DFT results

DFT (r2SCAN) predicts that Ta2V4Ge3N3 (C2/c) has a formation enthalpy of -0.74 eV atom⁻¹.
DFT (r2SCAN) predicts that CaRu2SiAs (I4mm) has a formation enthalpy of -0.79 eV atom⁻¹.
DFT (r2SCAN) gives MgZnGe (Pnma) a formation enthalpy of -0.14 eV atom⁻¹.
DFT (r2SCAN) predicts that BaIrIn3 (Pnma) has a formation enthalpy of -0.47 eV atom⁻¹.
DFT (r2SCAN) predicts that La2PdAu4Ga3 (P-4m2) has a formation enthalpy of -0.71 eV atom⁻¹.
DFT (r2SCAN) gives RbAg3Zn4F12 (Im-3) a formation enthalpy of -2.22 eV atom⁻¹.
DFT (r2SCAN) gives Mg16Al13 (I-43m) a formation enthalpy of 0.00 eV atom⁻¹.
DFT (r2SCAN) predicts that NaRuO2F2 (P21/c) has a formation enthalpy of -1.93 eV atom⁻¹.
r2SCAN+rVV10 predicts that Cs2Hg3Se4 (Ibam) has a formation enthalpy of -0.75 eV atom⁻¹.
r2SCAN+rVV10 gives C14H9BrN4O (C2/m) a formation enthalpy of 0.02 eV atom⁻¹.
DFT (r2SCAN) gives Sc2MoIr5B2 (P4/mbm) a formation enthalpy of -0.71 eV atom⁻¹.
DFT (r2SCAN) predicts that VRh2Cu (Fm-3m) has a formation enthalpy of -0.33 eV atom⁻¹.
DFT (r2SCAN) predicts that Ag3Au6Al (P21/m) has a formation enthalpy of -0.13 eV atom⁻¹.
r2SCAN+rVV10 predicts that NaAgCaCl4 (Imma) has a formation enthalpy of -1.98 eV atom⁻¹.
r2SCAN+rVV10 gives Sn6Sb2AsTe3 (C2/m) a formation enthalpy of -0.12 eV atom⁻¹.
DFT (r2SCAN) gives Sc6Mg2C (Fm-3m) a formation enthalpy of -0.23 eV atom⁻¹.
r2SCAN+rVV10 gives CaSb2P (P4mm) a formation enthalpy of -0.55 eV atom⁻¹.
DFT (r2SCAN) predicts that KRhCdH6 (P312) has a formation enthalpy of -0.22 eV atom⁻¹.
DFT (r2SCAN) predicts that RhPd8Au2 (C2/m) has a formation enthalpy of 0.00 eV atom⁻¹.
DFT (r2SCAN) gives SrAgPuS3 (Cmcm) a formation enthalpy of -1.74 eV atom⁻¹.
r2SCAN+rVV10 gives Cs2Er2PaS6 (C2/m) a formation enthalpy of -2.12 eV atom⁻¹.
r2SCAN+rVV10 gives KHS4 (P-1) a formation enthalpy of -0.38 eV atom⁻¹.
r2SCAN+rVV10 predicts that Ba2Sn4Bi5 (C2/m) has a formation enthalpy of -0.31 eV atom⁻¹.
DFT (r2SCAN) predicts that Ho3CuGeS7 (P63) has a formation enthalpy of -1.67 eV atom⁻¹.